Computed values

Task: estimate the SevenNet-0 (machine-learned potential) result for Nb4Mo8IrRh3 (Cm) (under biaxial strain of +3% in the (001) plane, other dimensions fixed).
Answer: ΔE vs. the undeformed cell 47.88 meV atom⁻¹ and mean in-plane normal stress in the tension-positive convention 14.73 GPa

Q: What does N12 give for W3Pb (Pm-3n)?
A: The V/N is 17.1 Å^3/atom.